Calculated properties

Formula & Space group & Theory & Result \\
\hline
Ru3Zn2Si & Cmmm & PBEsol & elastic Debye temperature θD 423.5 K \\
HfTaNb & I4mm & PET-OMat-S (machine-learned potential) & volume per atom 19.7 Å³/atom \\